Computed values

Calculations on ordered Cs0.5K0.5NaSe in P4mm, #99 with r²SCAN yield an E_f of -1.30 eV atom⁻¹. With SCAN, we obtain for Au2Ga2SeS3 in Cm (remark: doubtful: it includes the strain energy of another functional's geometry) an E_f of -0.44 eV atom⁻¹. With HSE, we obtain for Sc2Ti4O11 in C2/m an E_f of -3.28 eV atom⁻¹. Calculations on SnPtSe4 in Imma with LAK (remark: doubtful: it includes the strain energy of another functional's geometry) yield an E_f of -0.39 eV atom⁻¹. With r²SCAN, we obtain for Ca2P in I41/amd, #141 an E_f of -0.99 eV atom⁻¹. With GGA-PBEsol, we obtain for InLuZn in P-62m, #189 an E_f of -0.39 eV atom⁻¹. With GGA-PBEsol, we obtain for LaAuGa in Imm2 an E_f of -0.84 eV atom⁻¹. With TPSS, we obtain for Cs2Mg2PSb in P4mm an E_f of -0.63 eV atom⁻¹. With HSE, we obtain for In4AlGaAs4Sb2 in P1, #1 an E_f of -0.34 eV atom⁻¹. Calculations on Pt2CuAl in P4/mmm, #123 with optB86b-vdW yield an E_f of -0.70 eV atom⁻¹. Calculations on CuAuGaBO4 in I-4, #82 with HSE yield an E_f of -1.23 eV atom⁻¹. Calculations on Ag2Cu in I4/mcm with PET-OMAD-S (machine-learned potential) yield an E_f of 0.11 eV atom⁻¹. With LAK, we obtain for KMgBiBr6 in P312, #149 an E_f of -1.53 eV atom⁻¹. With HSE, we obtain for VFeSb in P63/mmc, #194 (remark: doubtful) an E_f of 0.13 eV atom⁻¹. Calculations on RuPdSi in F-43m, #216 with GGA-PBEsol yield an E_f of -0.44 eV atom⁻¹. Calculations on Ba2SrCaCd in P4/mmm with PET-OMat-S (machine-learned potential) yield an E_f of 0.01 eV atom⁻¹. With r²SCAN, we obtain for ordered Sn0.5Ge0.5S0.25Se0.75 in Pm, #6 (remark: doubtful: it includes the strain energy of another functional's geometry) an E_f of -0.33 eV atom⁻¹. Calculations on ordered Pd4AuAl0.5In0.5 in P-1, #2 with MACE-MPA-0 (machine-learned potential) yield an E_f of -0.37 eV atom⁻¹. Calculations on MgGeN2 in R3m, #160 with RPA@r2SCAN yield an E_f of -0.48 eV atom⁻¹. Calculations on CaSbS2Br in C2/m, #12 with PBEsol+D3(BJ) (remark: doubtful: it includes the strain energy of another functional's geometry) yield an E_f of -1.36 eV atom⁻¹. With r²SCAN, we obtain for BaSnWO6 in P312, #149 an E_f of -2.43 eV atom⁻¹. With MS2, we obtain for Mo2PtRh in P4/mmm, #123 (remark: doubtful: it includes the strain energy of another functional's geometry) an E_f of -0.28 eV atom⁻¹. With SevenNet-0 (machine-learned potential), we obtain for Ba2Ag6SnPb in Amm2, #38 an E_f of -0.29 eV atom⁻¹. With SevenNet-0 (machine-learned potential), we obtain for TaWTi in Amm2 an E_f of -0.17 eV atom⁻¹.